Simulation summary

* breaking of the Ti-O bond in a cluster model of TiO₂, Ti(OH)₂F-OTi(OH)₃, on reaction with OH⁻ in the aqueous phase, 1 M etchant, +3 explicit H2O, hydrolytic cleavage: PBE0-D3(BJ)/SMD//B3LYP-D4 (remark: this method missed its lab check; the change with temperature is unreliable; the metal has fewer neighbors than in many solids, so may react far more easily than its film; the metal may hold too few waters; ωB97M-V's barriers on metals are below measured ones; forms with a further bridge, which can be much lower, were left out) common logarithm of the transition-state theory (TST) rate per bond per second in 1 molar etchant at 80 °C 8.8
* adsorbed atomic H on Si-terminated NbSi₂(101̄2) precovered with 11.7 × 10¹⁴ O atoms/cm², lateral cell area: 1.53 nm²: r2SCAN+rVV10//rev-vdW-DF2 (remark: the same calculation in rev-vdW-DF2 missed its lab check on clean surfaces; the surface itself rearranges; the layer has a lower arrangement that the search missed; may include a further rebuilding of the surface) formation energy relative to H₂(g) -0.26 eV, ΔΔE_ads vs. clean surface (positive = weaker binding) 0.28 eV
* cleavage of the Al–O bond by H₃PO₄ in water for the Al(OH)F(H₂O)-OAl(OH)₂(H₂O) cluster model of Al₂O₃, 3 extra explicit H2O, [etchant] = 1 M, incoming ligand coordinates to the metal first: PBE0-D3(BJ)/SMD//B3LYP-D4 (remark: this method missed its lab check; includes the metal's uptake of water; the metal may hold too few waters; forms with a further bridge, which can be much lower, were left out) ΔG(separated reactants → reactant complex) at 25 °C -55.0 kJ mol⁻¹, relative Gibbs energy of TS1 (Al-O formation, 25 °C, separated reactants taken as zero) -13.7 kJ mol⁻¹, Gibbs free energy of the intermediate (bond intact, new non-water ligand on the metal) relative to the separated reactants at 25 °C -78.8 kJ mol⁻¹, Gibbs free energy of TS2 (Al–O bond cleavage) relative to the separated reactants at 25 °C -23.9 kJ mol⁻¹, relative Gibbs energy of the post-reaction complex (25 °C, separated reactants as zero) -67.4 kJ mol⁻¹
* 2H-WSe₂, V_W-P_Se, 2H polytype, at the measured lattice, charge -1, Cs symmetry, local vibrational mode: the highest of 2: r²SCAN (remark: the ground state's spin is unsure) kinetic energy distribution (KED) fraction for the P atom in the defect 0.82, kinetic energy fraction of the mode localized on a Se neighbor at 2.33 Å from the defect P 0.09, fraction of the mode's kinetic energy on a W atom 2.42 Å from the defect's P atom (larger fraction of 2 such atoms) 0.05, lesser of the fractional contributions to the mode kinetic energy from the 2 W neighbours 2.42 Å away from the P of the defect 0.04, tilt of the defect P atom's oscillation direction away from the c-axis 34 °